clean NiSi(010) surface (indexed in Pnma with b as the shortest axis), surface Si atom (bonded to 4 Ni and Si, and to C of the adsorbate; 0.1 Å above the adsorbate-free surface's top heavy atom) beside intact adsorbed CF2, at a coverage of 0.89/nm² by r²SCAN+rVV10 (remark: the thin slab distorts; the surface is metastable, as it has a lower form; at best metastable, as a reacted form is lower; a bond of the surface opens) → min. Si-Ni bond distance 2.30 Å, longest Si–Ni bond length 2.41 Å, length of the Si–Si bond 2.49 Å, distance from surface Si to the bonded C atom of the adsorbate 2.00 Å